First-principles data

Compound & Symmetry & Functional & Remark & Magnetization M [μB/atom] \\
\hline
Y2Mo3N6 & P63/mcm, hexagonal & r²SCAN & - & 0.00 \\
ZnPdV2O6 & C2/m & r2SCAN+U & the magnetic order is undecided & 0.20 \\
LaVS4 & P21/c, monoclinic & r2SCAN+rVV10 & - & 0.00 \\
CsHgS & Cmmm, orthorhombic & r²SCAN & - & 0.00 \\
Co6B & Cmcm, orthorhombic & r²SCAN & - & 1.38 \\
MoF4 (molybdenum tetrafluoride) & I4/m, tetragonal & r2SCAN+U+rVV10 & - & 0.00 \\
Y2VTe5 & R-3m, rhombohedral & r2SCAN+rVV10 & the magnetic order is undecided & 0.19 \\
Al4GeC2 & P21 & r²SCAN & - & 0.00 \\
ordered Ge0.4Si0.6Se & C2, monoclinic & r2SCAN+rVV10 & - & 0.00 \\
U2TiC2 & Pm & r²SCAN & - & 0.05 \\
CaFe4V2O12 & R3m, rhombohedral & r2SCAN+U & - & 0.00 \\
Mg2CdBi2 & P21/m, monoclinic & r2SCAN+rVV10 & - & 0.00 \\
SnIrTeSe6 & P-31m, trigonal & r2SCAN+rVV10 & - & 0.00 \\
WC-type niobium nitride & - & r²SCAN & - & 0.00 \\
CoSiTe4 & C2/m, monoclinic & r2SCAN+rVV10 & - & 0.00 \\
MnS (manganese(II) sulfide) & I4/m, tetragonal & HSE & - & 0.00 \\
W4Ge3 & P4/nmm, tetragonal & r²SCAN & - & 0.00 \\
Ga2AlB3 & P21/m, monoclinic & r²SCAN & - & 0.00 \\
RaBiO3 & R-3, rhombohedral & r²SCAN & - & 0.00 \\
VMn3Co8Si4 & Pm-3m, cubic & r²SCAN & - & 1.12 \\
GeIr2O6 & P2/c & r²SCAN & the magnetic order is undecided & 0.02 \\
V3O4 & I4/mmm, tetragonal & r²SCAN & the magnetic order is undecided & 0.00 \\
Ga2Ge3N4 & P-1, triclinic & r²SCAN & - & 0.00 \\
Ni2OH2 & Cmm2 & r2SCAN+rVV10 & the magnetic order is undecided & 0.30 \\